Calculated properties

| compound | symmetry | method | mean nearest-neighbour (NN) distance of antimony for a coordination number of 15 [Å] |
|---|---|---|---|
| Ni4In6BiSb | Amm2, No. 38 | r2SCAN | 3.170 |